| crystal | space group | method | remark | result |
|---|---|---|---|---|
| CuIn2Se4 | I-4 | r²SCAN+rVV10 | - | band center ε_4p − EF of occupied Se states -2.52 eV |
| NiPdPt₄ | P4/mmm | r²SCAN | - | unscreened plasma frequency 6.86 eV; square root of the mean-square Fermi velocity 4.94 ×10⁵ m/s; ρλ 6.14 ×10⁻¹⁶ Ω m²; lowest Drude plasma frequency 6.12 eV; largest principal plasma frequency 7.20 eV; resistivity × MFP along the best axis 5.67 ×10⁻¹⁶ Ω m² |
| Ba₅Ga₂Se₈ | Cmce | r²SCAN+rVV10 | - | E above hull 0.0 meV atom⁻¹; cohesive energy of the solid 4.47 eV per atom; ρ_calc 5.40 g cm⁻³ |
| AgScSe₂ | R3m | HSE | - | calculated smallest direct band-gap energy Eg,dir 2.45 eV; calculated band gap in the presence of spin-orbit coupling 1.58 eV; calculated spin-orbit-corrected direct band-gap energy 2.30 eV |
| InCr₂F₆ | C2 | r²SCAN+U | - | Vzz(In) 3.17 ×10²¹ V/m²; asymmetry parameter of the electric field gradient at In 0.71; magnitude of CQ(In) 59.2 MHz; highest-frequency In NQR line 9.46 MHz |
| KTl2Np3S8 | R3m | HSE | - | calculated band gap Eg 0.0 eV |
| Cr₃Ni₆Rh₂ | P1̄ | r²SCAN | - | Cr-3d N(EF) per eV per Cr atom 0.91; Ni-3d N(EF) per eV per Ni atom 1.02; Rh-4d N(EF) per eV per Rh atom 0.89 |
| InSbF₆ | C2/m | r²SCAN shifted to the HSE06 gap | - | n∞ 1.60; ε∞ 2.57; RI at 589 nm 1.64; long-wavelength birefringence 0.008; optical anisotropy Δn (589 nm) 0.010; Abbe number 23 |
| LaZrTaIr₂ | I4̄m2 | r²SCAN | - | interband imaginary permittivity ε″ at 3 eV 11; interband imaginary permittivity ε″ at 5 eV 13 |
| YAgSi₂ | Cmcm | r²SCAN | metallic, and in good metals electrons carry most of the heat | ratio of bulk to shear moduli (K/G) 1.85; longitudinal sound velocity 5.56 km s⁻¹; transverse sound velocity 3.11 km s⁻¹; average sound velocity 3.47 km s⁻¹; Debye temperature (ΘD) 389 K; minimum phonon thermal conductivity 0.93 W/m·K |
| KTi₄Cl₁₁ | P1 | r²SCAN+U | - | effective density of states in the valence band at 300 K 2.3e+20 per cm³; energy offset ΔE to the next same-spin valence band 0.01 eV; depth of the opposite-spin valence-band top below the VBM 0.00 eV |
| ordered Mg₀.₅Zn₀.₅In | R3̄m | r²SCAN | - | ρ × λ (worst axis) 16.5 ×10⁻¹⁶ Ω m² |
| HgGeSe | P3m1 | r²SCAN+rVV10 | - | mercury 5d occupation number per atom 10; mercury 5d band centre (filled states only, valence band top at zero) -6.32 eV; germanium 4s occupation number per atom 1.8; germanium 4s band centre (filled states only, valence band top at zero) -7.37 eV; germanium 4p occupation number per atom 2.2; selenium 4p occupation number per atom 4.3 |
| Ca₂Cu₂In | Cmmm | r²SCAN | - | Bader partial charge averaged over Ca sites 1.34 e; Bader partial charge averaged over Cu sites -0.83 e; Bader partial charge averaged over In sites -1.01 e |
| K3Cd2SbO6 | C2/m | r²SCAN | - | E above hull 0.0 meV atom⁻¹; cohesive energy of the solid 3.64 eV per atom; ρ_calc 5.28 g cm⁻³; ΔEf with SOC -1.612 eV per atom |
| Nb₇Au | P4/mmm | r²SCAN | metallic, and in good metals electrons carry most of the heat | ratio of bulk to shear moduli (K/G) 3.82; longitudinal sound velocity 5.00 km s⁻¹; transverse sound velocity 2.20 km s⁻¹; average sound velocity 2.48 km s⁻¹; Debye temperature (ΘD) 283 K; minimum phonon thermal conductivity 0.76 W/m·K |
| CeV₂F₈ | C2/m | r²SCAN+U | - | heat of formation -3.5 eV per atom |
| SrLaAuSe₃ | P2₁/m | r²SCAN+rVV10 shifted to the HSE06 gap | - | calculated absorption onset relative to the band gap 0.03 eV; direct absorption onset at α = 10 μm⁻¹ 2.95 eV; α at 589 nm (direct transitions only) 6.1 per μm; ideal solar conversion efficiency of a 0.5 micron thick PV cell without phonon-assisted absorption 26.3 % |
| YPd₄Si | Cmmm | r²SCAN | - | B0 155 GPa |
| SrCaSi₂P₄ | I4̄ | r²SCAN | - | calculated logarithmic volume derivative of the minimum direct bandgap 6.04 eV; bulk modulus 52.5 GPa |
| EuCuTeF | P4/nmm | r²SCAN shifted to the HSE06 gap | - | calculated absorption onset relative to the band gap 0.22 eV; direct absorption onset at α = 10 μm⁻¹ 2.78 eV; α at 589 nm (direct transitions only) 0.00 per μm; ideal solar conversion efficiency of a 0.5 micron thick PV cell without phonon-assisted absorption 12.5 % |
| Zr₂MoZn | P4/mmm | r²SCAN | - | Vzz(Zr) 4.27 ×10²¹ V/m²; asymmetry parameter of the electric field gradient at Zr 0.00; magnitude of CQ(Zr) 18.2 MHz; highest-frequency Zr NQR line 5.45 MHz; Vzz(Mo) 8.03 ×10²¹ V/m²; asymmetry parameter of the electric field gradient at Mo 0.00 |
| Zr2AuGa3 | Fmmm | r²SCAN | - | absorption cross section per unit volume of a small sphere in water from 400 to 700 nm 11 μm²/μm³; absorption cross section per unit volume of a small sphere in water from 700 to 1350 nm 4.5 μm²/μm³ |
| LaCu2GaGe | P4/nmm | r²SCAN | - | Bader partial charge averaged over La sites 1.53 e; Bader partial charge averaged over Cu sites -0.37 e; Bader partial charge averaged over Ga sites -0.14 e; Bader partial charge averaged over Ge sites -0.64 e |